Calculations on BeZnSe2 [P3m1, no. 156] with OFR2 yield an average volume per atom of 19.7 Å3/atom.
Calculations on SrPdAuAg [I-4m2, no. 119] with r²SCAN+SOC yield an average volume per atom of 20.5 Å3/atom.